* amorphous silicon yttrium oxynitride (Y/(Si+Y) = 0.3, N/(N+O) = 0.4): a learned potential mass density (ρ) 3.548 g/cm3, atomic number density 77.855 atoms/nm³, ⟨CN_cation⟩ 4.755